r2SCAN+rVV10 predicts that an O atom (in Cl3MoO; bonded to Mo, and to Ir of the surface) of reacted MoOCl4 (split into Cl3MoO (on Ir and O) and Cl (on Ir)) on O-covered Ir(111) (0.25 ML, fcc sites, 2×2) (adsorbate coverage of 0.98 per nm²) (remark: other products may be lower) has a bond length O-Mo of 1.76 Å, a bond length O-Ir (to the surface) of 2.06 Å and a height above the adsorbate-free surface's top heavy atom of 0.8 Å.